First-principles data

InAl2P2Sb [Imm2] by DFT (r2SCAN) => volume 24.8 Å³ per atom
(10-10)-oriented La2Pd3Zn6 surface [P-62m, No. 189], 6.6 Å slab by HISS => work function 3.36 eV
PdIn2 [I4/mcm], (100) surface, 9.8 Å film by DFT (PBEsol) => work function 4.01 eV
HfRu2Ge [Fm-3m, No. 225], substitutional aluminum on the germanium site (Al_Ge), site fraction 1/8 by DFT (PBEsol) => density of states within about 0.4 eV of the Fermi level 0.298 states/eV per atom
(110)-oriented IrCoCuAl surface [F-43m, No. 216], 8.2 Å slab by hybrid DFT (HSE06) (remark: doubtful: it includes the strain energy of another functional's geometry) => surface energy 1.69 J/m²
SnGe2Si9 [Cm, No. 8], substitutional magnesium on the tin site (Mg_Sn), site fraction 1/4 by GFN1-xTB (tight binding) => calculated gap between filled and empty levels 0.000 eV
BaAl2Te4 [P4/nbm], (100) surface, 16.9 Å film by DFT (r2SCAN) => ionization potential 5.76 eV
IrRhIn2 [Fm-3m], Au substituting for Ir, 1 in 8 by DFT (r2SCAN) => density of states within about 0.4 eV of the Fermi level 0.511 states/eV per atom
Fr2Ag4Cu2TeS3 [Cm, No. 8] by DFT (r2SCAN) => volume 32.9 Å³ per atom
Mg7Pd2Ag [P3m1, No. 156] by optPBE-vdW (remark: doubtful: it includes the strain energy of another functional's geometry) => energy of formation -0.33 eV per atom
(110)-oriented In3Se2S2 surface [C2/m, No. 12], 11.1 Å slab by DFT (PBEsol) => surface energy 0.48 J/m²
(11-20)-oriented TbPtP surface [P-6m2, No. 187], 10.2 Å slab by PET-OMat-S (machine-learned potential) => surface energy 1.35 J/m²
Sc8CN3S3 [R-3m, No. 166], neutral nitrogen vacancy (V_N), 30-atom supercell, referenced to the pure elements by hybrid DFT (HSE06) (remark: doubtful: it includes the strain energy of another functional's geometry) => defect formation energy 4.42 eV
Nb2Sn3S6Se4 [Cm, No. 8], freestanding sheet, 1L by TASK => ionization potential 5.63 eV
Fe3Pt6Mn2Ni [C2/m, No. 12] by DFT (PBEsol) (remark: not the ground state) => volume 13.5 Å³ per atom
MoCoNi2 [Cmcm, No. 63] by DFT (r2SCAN) => lattice constant a 4.958 Å, lattice constant b 8.853 Å, lattice constant c 4.164 Å, density 9.894 g/cm³, mean distance to the nearest neighbour 2.469 Å, shortest distance between two atoms 2.459 Å